Li2AgScBi2 (space group Cm) | PET-MAD-S 1.6 (machine-learned potential) | excess enthalpy over a mechanical mixture of P-3m1 Li3ScBi2 and P-3m1 Ag3ScBi2: -15.63 meV per atom